{"compound": "hydrolysis of the Si-O bond in SiF3-OB(OH)2 (a borosilicate glass cluster model) by water in aqueous solution", "system": "associative mechanism, in pure water, 3 extra water molecules treated explicitly", "method": "ωB97M-V/C-PCM//B3LYP-D4", "remark": "this method missed its lab check", "product-complex free energy at 25 °C, referenced to the free reactants [kJ/mol]": 6.2}
{"compound": "a-InZnO (In:Zn = 1:1)", "system": "36 In atoms, sample 2, generated by quenching, no defect introduced", "method": "HSE06 on r2SCAN geometries", "remark": "such values missed their lab check, which had only other elements; a learned potential made the glass", "mean absolute ¹¹⁵In NQCC (C_Q) over all In nuclei [MHz]": 216, "magnitude of the ¹¹⁵In quadrupole coupling constant C_Q averaged over the 17 atoms with 5 O nearest neighbors [MHz]": 229, "magnitude of the ¹¹⁵In quadrupole coupling constant C_Q averaged over the 17 atoms with 6 O nearest neighbors [MHz]": 196}
{"compound": "Langmuir–Hinshelwood step H2* + F* → HF* + H* on the (110) surface of Mo precovered with 10.7 F per nm²", "system": "supercell area of 1.12 nm²", "method": "RPBE//rev-vdW-DF2", "remark": "an adsorbed state may be short-lived; the layer has a lower arrangement that the search missed", "activation energy of the reverse reaction from the separately adsorbed products [eV]": 0.83}
{"compound": "amorphous In-Ga oxide (In:Ga = 1:1)", "system": "Ga atom (bonded to 5 O; 3.93 Å from the defect) at interstitial H (charge +1; as a hydroxyl; nearest metals Ga at 2.4 Å, In at 2.6 Å, Ga at 2.9 Å, In at 3.0 Å and In at 3.2 Å)", "method": "HSE06 on r2SCAN geometries", "remark": "such values missed their lab check; a learned potential made the glass", "NQCC C_Q for Ga-71 [MHz]": -14.4}
{"compound": "4H-silicon carbide", "system": "platinum-on-silicon substitution, Si_h site, net magnetic moment 3 μB when the charge is -1 and 2 μB when it is -2", "method": "DD-r2SCAN", "remark": "such values missed their lab check", "emission FWHM at 0 K for hole capture in charge state -2 [eV]": 0.33}
{"compound": "monoclinic HfO2", "space_group": "P21/c", "system": "Al on Hf's site next to a vacancy of O, charge -1, on the O site with 4 Hf at 2.14 to 2.25 Å, atom: Al with 5 O at 1.85 to 2.05 Å, part of the defect", "method": "r2SCAN ΔSCF", "remark": "such values missed their lab check, which had only other elements", "Al 2p core-level binding energy shift relative to substitutional Al on the Hf site in charge state -1 [eV]": -0.30, "initial-state term of ΔEB(Al 2p) (reference: Al on the Hf site, defect charge -1) [eV]": -0.11, "Al 2p XPS shift due to final-state effects (referenced to aluminum substituting for hafnium in the -1 charge state) [eV]": -0.19}
{"compound": "Al(Me-amd) adsorbed on Al/Rh-terminated RhAl(110)", "system": "Me-amd: N,N'-dimethylacetamidinate", "method": "optB88-vdW//rev-vdW-DF2", "remark": "the same calculation in rev-vdW-DF2 missed its lab check", "formation energy referenced to solid Al and gas-phase CH4, NH3 and H2 [eV]": 1.39}
{"compound": "O-vacancy defect near the interface of an amorphous HfO2 film on amorphous InGaZn4O7", "system": "6.6 Å into the amorphous InGaZn4O7 from interface 2, total charge 0, reaction: the O vacancy + H2 → 2 H on its cations", "method": "HISS", "remark": "one path at one site in one model; not checked against measurements", "EIS relative to neutral site + H2(g) [eV]": 0.93, "transition-state energy relative to the isolated neutral site and gas-phase H2 [eV]": 1.81, "final-state energy relative to the isolated neutral site and gas-phase H2 [eV]": 0.15}
{"compound": "the gas-phase dissociative electron attachment e⁻ + WO2S → WOS⁻ + O", "method": "B2GP-PLYP-D3(BJ)//ωB97X-D3(BJ)", "remark": "not checked against measurements", "minimum energy thermochemically required for the reaction at 0 K [eV]": 4.53}
{"compound": "aqueous oxidation of the Si-H bond of Si(OSiH3)(SiH3)2-H (a cluster model of silicon's native oxide) by peracetic acid", "system": "3 extra explicit H2O, [etchant] = 1 M, multistep oxidation pathway", "method": "ωB97M-V/SMD//B3LYP-D4", "remark": "this method missed its lab check", "ΔG‡(25 °C, largest rise from reactants or any earlier minimum) [kJ/mol]": 106.0, "log10 of the per-bond transition state theory rate in s⁻¹ at 25 °C in 1 M etchant": -5.8, "Eyring log(k2/M⁻¹ s⁻¹) per bond at 25 °C and infinite dilution": -5.8}
{"compound": "amorphous Al2O3 with 7.2 OH per nm²", "system": "reaction O-[C3H9Si]* + MoCp2H2 → O-MoH(C5H5)2* + [C3H9Si]H (MoCp2H2 = bis(cyclopentadienyl)dihydridomolybdenum) at a full inhibitor layer of (dimethylamino)trimethylsilane (bound by SiMe3(NMe2) + H* → SiC3H9* + C2H7N; 2.7 per nm²), less one molecule per cell,, 1.11 nm² cell, gas at 10 Pa", "method": "transition-state theory on r2SCAN+rVV10", "remark": "not checked against measurements; from a constrained structure, not a true saddle; one patch of a glass that a learned potential made; the slab has a lower form; with estimated vibrations", "lg(A/s⁻¹) for the forward reaction of the adsorbed reactant, T = 250 °C": 12.3, "lg(k/s⁻¹) for the reaction starting from the adsorbed state, 250 °C": -20.5}
{"compound": "reaction [Ce(H2O)8]³⁺ + SO4²⁻ ⇌ [Ce(SO4)(H2O)7]⁺ + H2O in aqueous solution", "system": "ligand, in any protonation state: sulfate", "method": "ωB97M-V/SMD//B3LYP-D4 with 12 explicit outer waters", "remark": "this method missed its lab check; the method's mean absolute error on like measurements is 1.8 log units", "log₁₀ K_bind (25 °C)": 5.1, "standard Gibbs free energy of reaction at 25 °C [kJ/mol]": -29.0}
{"compound": "gas-phase ion-pair formation e⁻ + ReO3Me → ReO3⁻ + CH3⁺ + e⁻", "method": "PBE0-D3(BJ)//ωB97X-D3(BJ)", "remark": "not checked against measurements", "minimum energy thermochemically required for the reaction at 0 K [eV]": 10.08}
{"compound": "hydroxylated (-111) surface of monoclinic ZrO2 with 4.5 bridging OH groups per nm²", "system": "band of the bend of OH bonded to two Zr (the higher in wavenumber of 2 such; 5 modes per cell) at the reacting site before the step O-H* + HfCl4 → O-HfCl3* + HCl, 1.3 nm² surface cell", "method": "rev-vdW-DF2", "remark": "such values missed their lab check in r2SCAN+rVV10", "intensity-weighted centroid of the harmonic frequencies [cm-1]": 759}
{"compound": "gas-phase dissociative ionization e⁻ + Ta(SiMe3)F4 → TaF4 + SiMe3⁺ + 2 e⁻", "method": "PBE0-D3(BJ)//ωB97X-D3(BJ)", "remark": "not checked against measurements", "minimum energy thermochemically required for the reaction at 0 K [eV]": 8.70}
{"compound": "amorphous In-Ga-Zn-O (In:Ga:Zn = 1:3:2)", "system": "Ga atom (bonded to 4 O; 3.89 Å from the defect) at an O vacancy (charge +2; the missing O was bonded to 2 Ga and 1 Zn; nearest metals Ga at 2.3 Å, Zn at 2.7 Å, Ga at 3.2 Å, Ga at 3.4 Å and Zn at 3.5 Å)", "method": "HSE06 on r2SCAN geometries", "remark": "such values missed their lab check; a learned potential made the glass", "NQCC C_Q for Ga-71 [MHz]": -25.7}
{"compound": "the reaction cyclo[CH(SiH)CHCHCHCH]* → cyclo[CH(Si)CHCHCHCH]* + H* on Si-terminated NiSi2(111)", "method": "r2SCAN+rVV10//rev-vdW-DF2", "remark": "not checked against measurements", "surface reaction energy ΔE, each adsorbate in its own cell [eV]": 0.09}
{"compound": "6.25 cat.% Y-doped tetragonal ZrO2 (P42/nmc) with 1.56% compensating plus 1.56% uncompensated vacancies on the O sites", "system": "unstressed, disorder represented by a single Zr30Y2O62 quasirandom cell", "method": "r²SCAN", "remark": "the same calculation in r2SCAN+rVV10 missed its lab check", "energy referenced to the polar Pca21 structure [meV per formula unit]": -3.5}
{"compound": "AlMe3 adsorbed on hydroxylated rutile SnO2(110), with 4.7 terminal OH and 4.7 bridging OH per nm²", "system": "undissociated, 0.78 molecules/nm²", "method": "rev-vdW-DF2//r2SCAN+rVV10", "remark": "not checked against measurements; depends on the slab's thickness; at best metastable, as a reacted form is lower in r2SCAN+rVV10", "binding energy relative to ½ Al2Me6(g) (negative = more stable than the free dimer) [eV]": -0.61}
{"compound": "wurtzite gallium nitride", "system": "fluorine-on-nitrogen substitution, charge +1, spin 1/2, about Cs symmetry, nucleus: N with 4 Ga at 1.94 to 1.95 Å, 1.95 Å from the atom with the most spin", "method": "DD-PBE0 on HSE06 geometries", "remark": "this charge is never the stable one", "isotropic hyperfine parameter A_iso of ¹⁴N [MHz]": 31.0, "¹⁴N anisotropic hyperfine constant b (A∥ = a + 2b) [MHz]": 3.21, "¹⁴N nuclear quadrupole coupling constant [MHz]": -0.14, "Voronoi spin population of the atom [electrons]": 0.072}
{"compound": "rutile TiO2 with 1 Al for Ti and 1 P for Ti in 16 formula units", "system": "lowest arrangement found, stress-free, space group P1", "method": "r2SCAN+rVV10", "remark": "not checked against measurements; the rutile cell can't hold a distortion that may lower it", "maximum O displacement from the ideal position [Å]": 0.52}
{"compound": "α-cristobalite SiO2(101) with 4.9 F per nm²", "system": "ligand transfer F* + NbCl5 → Cl* + NbFCl4, which hands Cl to a top Si atom (originally bonded to 3 O and 1 F), 1.63 nm² cell", "method": "transition-state theory on rev-vdW-DF2//r2SCAN+rVV10", "remark": "r2SCAN+rVV10 missed its lab check on barriers; a higher saddle may lie on the way", "log10(rate/s⁻¹) per free site, from the gas at 1 Torr and 150 °C": -9.4, "log10(rate/s⁻¹) per free site, from the gas at 1 Torr and 250 °C": -7.6, "log10(rate/s⁻¹) per free site, from the gas at 1 Torr and 350 °C": -6.4, "log10 of the rate constant (s⁻¹) from the adsorbed state at 150 °C": -0.4, "log10 of the rate constant (s⁻¹) from the adsorbed state at 250 °C": 1.9, "log10 of the rate constant (s⁻¹) from the adsorbed state at 350 °C": 3.5}
{"compound": "I in place of one Ti atom in the top plane of the Si/Ti-terminated C54-TiSi2(131) surface", "system": "lattice parameters a < b < c, I moves off the lattice site on relaxation", "method": "r2SCAN+rVV10 on rescaled rev-vdW-DF2 geometries", "remark": "the same calculation in rev-vdW-DF2 missed its lab check on pure metals; metastable, as the impurity lies lower away from the site", "substitution energy ΔE_sub (I source: HI gas minus 0.5 H2, Ti sink: solid Ti) [eV]": 0.30}
{"compound": "β-Si3N4(0001) with 6.0 NH2 and 6.0 NH per nm²", "system": "etch step (*N)2(*NH)SiH + H2O(g) → (*N)2SiH(OH)···*NH2 (H2O adding across the Si-N back bond (to *NH)), 1.50 nm² cell", "method": "HSE06-D3(BJ)//r2SCAN+rVV10", "remark": "r2SCAN+rVV10 missed its lab check on barriers", "intrinsic activation barrier (referenced to the adsorbed reactants) [eV]": 1.61, "TS energy relative to isolated reactants [eV]": 1.19, "energy barrier for the reverse reaction [eV]": 0.68}
{"compound": "Al(C2H5)Cl2 adsorbed on Al/Sc-terminated Al3Sc(111)", "method": "optB88-vdW//rev-vdW-DF2", "remark": "the same calculation in rev-vdW-DF2 missed its lab check on binding energies", "adsorption Gibbs free energy ΔG_ads(T, p) at T = 200 °C and p = 10 Pa, harmonic approximation [eV]": -0.54, "adsorption Gibbs free energy ΔG_ads(T, p) at T = 300 °C and p = 10 Pa, harmonic approximation [eV]": -0.27, "adsorption Gibbs free energy ΔG_ads(T, p) at T = 400 °C and p = 10 Pa, harmonic approximation [eV]": -0.01}
{"compound": "diamond cubic silicon", "system": "substitutional tantalum atom, RTA at 300 K, q = -1, S = 2/2, n_def = 1×10²⁰ cm⁻³, without phonon–carrier scattering", "method": "HSE06 (partly with r2SCAN force constants) + T-matrix and Boltzmann transport", "remark": "the same calculation in r2SCAN missed its lab check on dopants that give free carriers; leaves out scattering by the defect's spin or reorientation; from a small supercell, whose images affect the defect strongly", "vibrational frequency below which modes carry 50% of the phonon heat flux [THz]": 2.9, "mean free path below which phonons carry 50% of the heat [nm]": 94}
{"compound": "bimolecular oxidative-addition reaction between Pt(CH3)2(g) and CH3CH2I(g) producing Pt(C2H5)(CH3)2I(g)", "method": "ωB97M-V//ωB97X-D3(BJ)", "Eckart transmission coefficient for the highest-energy transition state at 100 °C": 1, "Eckart transmission coefficient for the highest-energy transition state at 200 °C": 1, "Eckart transmission coefficient for the highest-energy transition state at 300 °C": 1, "Eckart transmission coefficient for the highest-energy transition state at 400 °C": 1}
{"compound": "dissociative electron ionisation of isolated TiCl3(NSi2H6) (products: TiCl3, rearranged NSi2H6⁺, 2 e⁻)", "method": "PBE0-D3(BJ)//ωB97X-D3(BJ)", "remark": "not checked against measurements", "minimum energy thermochemically required for the reaction at 0 K [eV]": 9.52}
{"compound": "IGZO", "space_group": "P2/m", "system": "complex of a tin-on-gallium substitution and a magnesium-on-zinc substitution, Ga and Zn ordered in rows, charge +1, atom: O with 1 Ga at 1.91 Å, 1 Mg at 1.99 Å, 1 Sn at 1.99 Å and 1 Zn at 2.41 Å, 2.0 Å from the defect", "method": "r²SCAN", "QTAIM atomic charge of O in the ground state [e]": -1.35, "shift in the QTAIM atomic charge of O from its value in the defect-free crystal [e]": -0.05}
{"compound": "the gas-phase dissociation Nb(O)H3 → Nb(O)H2 + H", "method": "ωB97M-V//ωB97X-D3(BJ)", "remark": "not checked against measurements", "0 K bond dissociation energy [eV]": 2.89}
{"compound": "adsorbate-free Ru(0001)", "system": "surface Ru atom (bonded to 9 Ru, and to O and C of the adsorbate; level with the adsorbate-free surface's top heavy atom; one of 2 alike) beside reacted tricarbonyl(1,3-cyclohexadiene)ruthenium (split into C8H8O2Ru (on Ru) and CO (on Ru)), adsorbed at an areal density of 0.99/nm²", "method": "r2SCAN ΔSCF on r2SCAN+rVV10 geometries", "remark": "its lab check passed, but had no case like this; other products may be lower", "binding energy of the Ru 3d5/2 photoemission line (zero at the Fermi level, calibrated using one measured line) [eV]": 279.82, "EB(Ru 3d5/2) − EB(substrate Ru 3d5/2) [eV]": -0.18, "initial-state Ru 3d5/2 chemical shift referenced to the substrate signal [eV]": -0.12, "final-state (screening) contribution to the Ru 3d5/2 binding energy shift from the substrate line [eV]": -0.06}
{"compound": "O-vacancy defect near the interface of an amorphous HfO2 film on amorphous In2O3", "system": "0.6 Å into the amorphous In2O3 from interface 1, total charge +2, reaction: H in the O vacancy + H on a nearby anion → the vacancy + H2", "method": "r²SCAN", "remark": "one path at one site in one model; the reactants have a lower arrangement; not checked against measurements", "activation barrier in the forward direction [eV]": 0.68, "reaction energy [eV]": 0.48}